m-ZrO2, substitutional germanium on the zirconium site next to a vacancy on the zirconium sublattice; HSE06 (remark: the host may rearrange around Ge_Zr–v_Zr(0); shallow levels aren't counted); highest stable charge 0 e
HfZrO4 (space group Pc), Al on Hf's site next to Ta on Hf's site, an ordered alloy; HSE06 (remark: the host may rearrange around Al_Hf–Ta_Hf(+2); shallow levels aren't counted); highest stable charge 2 e
monoclinic HfO2 (space group P21/c), Zr on Hf's site next to interstitial O; HSE06 (remark: shallow levels aren't counted); highest stable charge 2 e; lowest stable charge -2 e
cubic GaP, substitutional oxygen on the phosphorus site next to hydrogen in an interstitial position; HSE06 (remark: shallow levels aren't counted); highest stable charge 2 e; lowest stable charge 0 e
wurtzite AlN (space group P63mc), Si on Al's site next to a vacancy of N; HSE06 (remark: Si_Al–v_N(+4) may not be converged; shallow levels aren't counted); highest stable charge 4 e
4H-SiC (space group P63mc), native carbon interstitial next to fluorine in an interstitial position; HSE06 (remark: the host may rearrange around C_i–F_i(+3); shallow levels aren't counted); highest stable charge 3 e
beta-Ga2O3 (space group C2/m), Cl on O's site next to interstitial H; HSE06 (remark: shallow levels aren't counted); highest stable charge 2 e; lowest stable charge 0 e
β-Si3N4 (space group P63/m), C on Si's site next to a vacancy of N; HSE06 (remark: C_Si–v_N can rearrange into a lower defect; shallow levels aren't counted); highest stable charge 3 e
2H-WSe2 (space group P63/mmc), substitutional oxygen on the selenium site next to a vacancy on the selenium sublattice; HSE06 (remark: shallow levels aren't counted); highest stable charge 0 e; lowest stable charge -1 e
diamond cubic Si, substitutional sulfur atom next to a substitutional antimony atom; HSE06 (remark: shallow levels aren't counted); highest stable charge 1 e; lowest stable charge 0 e
wurtzite GaN, substitutional beryllium on the gallium site next to substitutional beryllium on the gallium site; HSE06 (remark: the host may rearrange around Be_Ga–Be_Ga(+1); shallow levels aren't counted); highest stable charge 1 e
cubic Y2O3 (space group Ia-3), substitutional aluminum on the yttrium site next to substitutional zirconium on the yttrium site; HSE06 (remark: shallow levels aren't counted); highest stable charge 2 e; lowest stable charge -1 e